Calculated properties

1. Mo2WSTe4Se (Cm, no. 8): r²SCAN+rVV10 (remark: doubtful) mean electron mass 0.64 m_e
2. BaBi2O6 (P-31m): r²SCAN mean electron mass 0.46 m_e